Simulation summary

Task: estimate the r2SCAN+rVV10 result for Y4GeAsTe2 (P2/m).
Answer: states at Fermi level with spin-orbit coupling 0.26 per eV per atom

Q: What does DFT (r2SCAN) give for Zr6PdSn2 (P-62m)?
A: The states at Fermi level with spin-orbit coupling is 0.77 per eV per atom.

Task: estimate the DFT (r2SCAN) result for Mg3Pt3Al (Cmmm).
Answer: states at Fermi level with spin-orbit coupling 0.32 per eV per atom and cohesive energy with spin-orbit coupling 4.27 eV/atom

Task: estimate the r2SCAN+rVV10 result for HgBiAs (P3m1).
Answer: states at Fermi level with spin-orbit coupling 0.30 per eV per atom

Task: estimate the DFT (r2SCAN) result for NbNiPt14 (P4/mmm).
Answer: states at Fermi level with spin-orbit coupling 1.08 per eV per atom and cohesive energy with spin-orbit coupling 5.40 eV/atom

Q: What does DFT (r2SCAN) give for LaAgSn (P-6m2)?
A: The states at Fermi level with spin-orbit coupling is 0.60 per eV per atom.

Q: What does DFT (r2SCAN) give for Ba3In2Sn3 (Cmcm)?
A: The states at Fermi level with spin-orbit coupling is 0.23 per eV per atom.

Task: estimate the r2SCAN+rVV10 result for SrLa4Te5 (C2/m).
Answer: states at Fermi level with spin-orbit coupling 0.55 per eV per atom

Q: What does DFT (r2SCAN) give for Ho5Tl3 (I4/mcm)?
A: The states at Fermi level with spin-orbit coupling is 0.49 per eV per atom.

Task: estimate the r2SCAN+rVV10 result for K3Ga2Sb2 (Immm).
Answer: states at Fermi level with spin-orbit coupling 0.26 per eV per atom

Task: estimate the DFT (r2SCAN) result for Ti4WGa3 (I4/mmm).
Answer: states at Fermi level with spin-orbit coupling 0.60 per eV per atom

Task: estimate the DFT (r2SCAN) result for VMoPt4 (P4/mmm).
Answer: states at Fermi level with spin-orbit coupling 0.66 per eV per atom

Q: What does r2SCAN+rVV10 give for Sr2Au4SnSb3 (P-4m2)?
A: The states at Fermi level with spin-orbit coupling is 0.35 per eV per atom.

Q: What does r2SCAN+rVV10 give for Sr2Pd3Sb3 (Immm)?
A: The states at Fermi level with spin-orbit coupling is 0.28 per eV per atom.

Task: estimate the DFT (r2SCAN) result for CaIr4Sn6 (I-42m).
Answer: states at Fermi level with spin-orbit coupling 0.18 per eV per atom

Task: estimate the DFT (r2SCAN) result for Tb2ReB6 (Pbam).
Answer: states at Fermi level with spin-orbit coupling 0.18 per eV per atom

Q: What does DFT (r2SCAN) give for CaZn2Sn2 (P4/nmm)?
A: The states at Fermi level with spin-orbit coupling is 0.20 per eV per atom.

Q: What does DFT (r2SCAN) give for Y2RhAuIn4 (Amm2)?
A: The states at Fermi level with spin-orbit coupling is 0.38 per eV per atom.

Q: What does DFT (r2SCAN) give for IrV2Te6 (C2/m)?
A: The states at Fermi level with spin-orbit coupling is 0.22 per eV per atom.

Task: estimate the DFT (r2SCAN) result for La5Au2 (C2/c).
Answer: states at Fermi level with spin-orbit coupling 1.01 per eV per atom

Task: estimate the DFT (r2SCAN) result for ZrPd4Sn (Cmmm).
Answer: states at Fermi level with spin-orbit coupling 0.42 per eV per atom

Q: What does DFT (r2SCAN) give for WCr4Al (F-43m)?
A: The states at Fermi level with spin-orbit coupling is 0.52 per eV per atom and the cohesive energy with spin-orbit coupling is 4.05 eV/atom.

Task: estimate the DFT (r2SCAN) result for Pd9CuSn2 (P4/mmm).
Answer: states at Fermi level with spin-orbit coupling 0.80 per eV per atom

Task: estimate the DFT (r2SCAN) result for Sc2Rh3Ir3B4 (P2/m).
Answer: states at Fermi level with spin-orbit coupling 0.28 per eV per atom and cohesive energy with spin-orbit coupling 6.34 eV/atom

Q: What does DFT (r2SCAN) give for PdPt2Au9 (P4/mmm)?
A: The states at Fermi level with spin-orbit coupling is 0.39 per eV per atom.

Task: estimate the DFT (r2SCAN) result for ScPd2Bi (Fm-3m).
Answer: states at Fermi level with spin-orbit coupling 0.31 per eV per atom

Q: What does DFT (r2SCAN) give for VAu3 (P4/mmm)?
A: The states at Fermi level with spin-orbit coupling is 0.39 per eV per atom.

Task: estimate the DFT (r2SCAN) result for Ti3Nb3Sn2 (Pmm2).
Answer: states at Fermi level with spin-orbit coupling 1.11 per eV per atom

Q: What does DFT (r2SCAN) give for PdIrTe3 (Cmc21)?
A: The states at Fermi level with spin-orbit coupling is 0.65 per eV per atom.

Task: estimate the DFT (r2SCAN) result for Ti4IrPd (P4/mmm).
Answer: states at Fermi level with spin-orbit coupling 0.52 per eV per atom

Task: estimate the DFT (r2SCAN) result for Y5Au4Zn (P4/mmm).
Answer: states at Fermi level with spin-orbit coupling 0.55 per eV per atom

Q: What does DFT (r2SCAN) give for Sc2FeIr5B2 (P4/mbm)?
A: The states at Fermi level with spin-orbit coupling is 0.25 per eV per atom and the cohesive energy with spin-orbit coupling is 6.49 eV/atom.